First-principles data

With r²SCAN, we obtain for Ge impurity in ZrC [#225] (rich limits set by the pure elements or spontaneous vacancies, ignoring other compounds) (remark: this method missed its lab check) an activation energy for C-vacancy-mediated diffusion at equilibrium under Zr-rich conditions, referenced to the most stable site of 2.92 eV and an activation energy for C-vacancy-mediated diffusion at equilibrium under C-rich conditions, referenced to the most stable site of 4.07 eV.
With r²SCAN, we obtain for Sn impurity in WC [#187] (rich limits set by the pure elements or spontaneous vacancies, ignoring other compounds) (remark: this method missed its lab check; this route is in doubt) an activation energy for C-vacancy-mediated diffusion at equilibrium under W-rich conditions, referenced to the most stable site of 9.39 eV and an activation energy for C-vacancy-mediated diffusion at equilibrium under C-rich conditions, referenced to the most stable site of 10.77 eV.